First-principles data

- alpha-gallium oxide, Si at the Ga position (SiGa), charge state +1, free-carrier scattering neglected, defect concentration 1 × 10²⁰ cm⁻³, directionally averaged: PBEsol (partly with r2SCAN force constants) + T-matrix and Boltzmann transport (remark: the same calculation in r2SCAN missed its lab check on dopants that give free carriers; the defect's scattering is probably a little low) phonon thermal conductivity at 300 K with mean free paths limited to 20 nm by boundary scattering 5.43 W m-1 K-1, phonon thermal conductivity at 300 K with mean free paths limited to 100 nm by boundary scattering 8.31 W m-1 K-1, phonon thermal conductivity at 300 K with mean free paths limited to 1000 nm by boundary scattering 12.2 W m-1 K-1
- ZnInGaO₄ (indium gallium zinc oxide) (R3m, #160), P at the O position (PO), 1 × 10²⁰ cm⁻³ defects in charge state +1, phosphorus relaxed away from the oxygen site surrounded by 3 Ga and 1 Zn, ordered structural model, phonon scattering by carriers ignored, mean over crystal directions: HSE06 (partly with r2SCAN force constants) + T-matrix and Boltzmann transport (remark: the same calculation in r2SCAN missed its lab check on dopants that give free carriers; the defect's scattering is probably a little low; the real, disordered material conducts heat much less well) phonon thermal conductivity at 300 K with mean free paths limited to 20 nm by boundary scattering 4.69 W m-1 K-1, phonon thermal conductivity at 300 K with mean free paths limited to 100 nm by boundary scattering 7.59 W m-1 K-1, phonon thermal conductivity at 300 K with mean free paths limited to 1000 nm by boundary scattering 12.4 W m-1 K-1
- bixbyite In2O3 (Ia-3), Sb on In's site, S6-symmetric In site, charge +2, no free-carrier scattering, 1e20 defects/cm³: HSE06 (partly with r2SCAN force constants) + T-matrix and Boltzmann transport (remark: the same calculation in r2SCAN missed its lab check on dopants that give free carriers; the defect's scattering is probably a little low) phonon thermal conductivity at 300 K with mean free paths limited to 20 nm by boundary scattering 3.61 W m-1 K-1, phonon thermal conductivity at 300 K with mean free paths limited to 100 nm by boundary scattering 5.94 W m-1 K-1, phonon thermal conductivity at 300 K with mean free paths limited to 1000 nm by boundary scattering 9.86 W m-1 K-1
- C (carbon) (Fd3̄m, #227), substitutional Ge (GeC), neutral charge state: r2SCAN + T-matrix and Boltzmann transport (remark: this method missed its lab check) 300 K lattice thermal conductivity at a defect density of 1E17 cm-3 2320 W m-1 K-1, phonon thermal conductivity at 300 K and a defect density of 1 × 10¹⁸ cm⁻³ 2160 W m-1 K-1, phonon contribution to the thermal conductivity at 300 K with 1 × 10¹⁹ defects per cm³ 1510 W m-1 K-1, phonon thermal conductivity at 300 K and a defect density of 1 × 10²⁰ cm⁻³ 577 W m-1 K-1
- Si (silicon), N interstitial (Nᵢ), uncharged, spin moment 1 μB per defect, 1e20 defects per cm³: PBEsol (partly with r2SCAN force constants) + T-matrix and Boltzmann transport (remark: the same calculation in r2SCAN missed its lab check; leaves out scattering by the defect's spin or reorientation; from a small supercell, whose images affect the defect strongly) phonon thermal conductivity at 300 K with mean free paths limited to 20 nm by boundary scattering 11.4 W m-1 K-1, phonon thermal conductivity at 300 K with mean free paths limited to 100 nm by boundary scattering 21.0 W m-1 K-1, phonon thermal conductivity at 300 K with mean free paths limited to 1000 nm by boundary scattering 34.7 W m-1 K-1
- 4H-silicon carbide, Ni at the C position (NiC), 4H, C k site, +2 charge state, off-center Ni, resembling a vacancy–interstitial pair, free-carrier scattering neglected, defect concentration 1×10²⁰ cm⁻³: r2SCAN + T-matrix and Boltzmann transport (remark: this method missed its lab check on dopants that give free carriers; the defect's scattering is probably a little low) in-plane (⊥ c) lattice thermal conductivity at 300 K 138 W m-1 K-1, lattice thermal conductivity along the c axis at 300 K 130 W m-1 K-1
- zinc-blende GeSi, Au at the Si position (AuSi), ordered approximant, net defect charge -1 e, 1×10²⁶ defects/m³, e-ph scattering omitted: HSE06 (partly with r2SCAN force constants) + T-matrix and Boltzmann transport (remark: the same calculation in r2SCAN missed its lab check on dopants that give free carriers; rough, as its electronic state depends on the k-points; the real, disordered material conducts heat much less well; the force constants are rough) lattice thermal conductivity κL at 300 K in the mass-only approximation for defect scattering 43.4 W m-1 K-1, κ_lat at 300 K with the defect modeled as a pure force-constant perturbation 34.6 W m-1 K-1
- c-boron nitride, F interstitial (Fᵢ), N_defect = 1e20 cm^-3, charge state +1, free-carrier scattering omitted: HSE06 (partly with r2SCAN force constants) + T-matrix and Boltzmann transport (remark: the same calculation in r2SCAN missed its lab check on dopants that give free carriers; the defect's scattering is probably a little low; from a small supercell, whose images affect the defect strongly) phonon thermal conductivity at 300 K with mean free paths limited to 20 nm by boundary scattering 60.1 W m-1 K-1, phonon thermal conductivity at 300 K with mean free paths limited to 100 nm by boundary scattering 158 W m-1 K-1, phonon thermal conductivity at 300 K with mean free paths limited to 1000 nm by boundary scattering 315 W m-1 K-1
- InAs (indium arsenide), Si at the In position (SiIn), q = +1, without phonon-carrier scattering: PBEsol (partly with r2SCAN force constants) + T-matrix and Boltzmann transport (remark: the same calculation in r2SCAN missed its lab check on dopants that give free carriers; the defect's scattering is probably a little low; the host's gap nearly or wholly closes in this functional) 300 K lattice thermal conductivity at a defect density of 1E17 cm-3 20.8 W m-1 K-1, phonon thermal conductivity at 300 K and a defect density of 1 × 10¹⁸ cm⁻³ 20.7 W m-1 K-1, phonon contribution to the thermal conductivity at 300 K with 1 × 10¹⁹ defects per cm³ 19.7 W m-1 K-1, phonon thermal conductivity at 300 K and a defect density of 1 × 10²⁰ cm⁻³ 15.0 W m-1 K-1, phonon thermal conductivity at 300 K and a defect density of 1 × 10²¹ cm⁻³ 7.46 W m-1 K-1
- AlN (aluminum nitride), Co at the Al position (CoAl), charge state -1, 3 unpaired electrons, free-carrier scattering neglected, directionally averaged: r2SCAN + T-matrix and Boltzmann transport (remark: this method missed its lab check on dopants that give free carriers; the defect's scattering is probably a little low; leaves out scattering by the defect's spin or reorientation) 300 K lattice thermal conductivity at a defect density of 1E17 cm-3 344 W m-1 K-1, phonon thermal conductivity at 300 K and a defect density of 1 × 10¹⁸ cm⁻³ 336 W m-1 K-1, phonon contribution to the thermal conductivity at 300 K with 1 × 10¹⁹ defects per cm³ 289 W m-1 K-1, phonon thermal conductivity at 300 K and a defect density of 1 × 10²⁰ cm⁻³ 168 W m-1 K-1, phonon thermal conductivity at 300 K and a defect density of 1 × 10²¹ cm⁻³ 64.8 W m-1 K-1
- GaN (gallium nitride), Mg at the Ga position (MgGa), N_defect = 1e20 cm^-3, charge state -1, free-carrier scattering omitted: r2SCAN + T-matrix and Boltzmann transport (remark: this method missed its lab check on dopants that give free carriers; the defect's scattering is probably a little low) in-plane (⊥ c) lattice thermal conductivity at 300 K 167 W m-1 K-1, lattice thermal conductivity along the c axis at 300 K 163 W m-1 K-1
- zinc-blende GaSb (F-43m), B on Ga's site, neutral, 1e20 defects/cm³: PBEsol (partly with r2SCAN force constants) + T-matrix and Boltzmann transport (remark: the same calculation in r2SCAN missed its lab check; the host's gap nearly or wholly closes in this functional) phonon thermal conductivity at 300 K with mean free paths limited to 20 nm by boundary scattering 3.37 W m-1 K-1, phonon thermal conductivity at 300 K with mean free paths limited to 100 nm by boundary scattering 6.79 W m-1 K-1, phonon thermal conductivity at 300 K with mean free paths limited to 1000 nm by boundary scattering 13.3 W m-1 K-1
- beta-silicon nitride, Sn at the Si position (SnSi), neutral defect, directionally averaged: r2SCAN + T-matrix and Boltzmann transport (remark: this method missed its lab check; may not be converged in the phonon mesh; this method makes the pure crystal's conductivity far too high) 300 K lattice thermal conductivity at a defect density of 1E17 cm-3 204 W m-1 K-1, phonon thermal conductivity at 300 K and a defect density of 1 × 10¹⁸ cm⁻³ 194 W m-1 K-1, phonon contribution to the thermal conductivity at 300 K with 1 × 10¹⁹ defects per cm³ 148 W m-1 K-1, phonon thermal conductivity at 300 K and a defect density of 1 × 10²⁰ cm⁻³ 68.8 W m-1 K-1
- zinc-blende GaP (F-43m), Si on P's site, charge -1, no free-carrier scattering, 1e20 defects/cm³: HSE06 (partly with r2SCAN force constants) + T-matrix and Boltzmann transport (remark: the same calculation in r2SCAN missed its lab check on dopants that give free carriers; the defect's scattering is probably a little low) phonon thermal conductivity at 300 K with mean free paths limited to 20 nm by boundary scattering 7.89 W m-1 K-1, phonon thermal conductivity at 300 K with mean free paths limited to 100 nm by boundary scattering 20.9 W m-1 K-1, phonon thermal conductivity at 300 K with mean free paths limited to 1000 nm by boundary scattering 53.5 W m-1 K-1
- alpha-Al2O3 (R-3c), interstitial Na, charge +1, no free-carrier scattering, 1e20 defects/cm³: r2SCAN + T-matrix and Boltzmann transport (remark: this method missed its lab check on dopants that give free carriers; the defect's scattering is probably a little low) in-plane (⊥ c) lattice thermal conductivity at 300 K 33.8 W m-1 K-1, lattice thermal conductivity along the c axis at 300 K 35.0 W m-1 K-1
- MgO (magnesium oxide), Cd at the Mg position (CdMg), neutral charge state: PBEsol (partly with r2SCAN force constants) + T-matrix and Boltzmann transport (remark: the same calculation in r2SCAN missed its lab check) 300 K lattice thermal conductivity at a defect density of 1E17 cm-3 54.2 W m-1 K-1, phonon thermal conductivity at 300 K and a defect density of 1 × 10¹⁸ cm⁻³ 53.9 W m-1 K-1, phonon contribution to the thermal conductivity at 300 K with 1 × 10¹⁹ defects per cm³ 51.8 W m-1 K-1, phonon thermal conductivity at 300 K and a defect density of 1 × 10²⁰ cm⁻³ 41.3 W m-1 K-1, phonon thermal conductivity at 300 K and a defect density of 1 × 10²¹ cm⁻³ 19.4 W m-1 K-1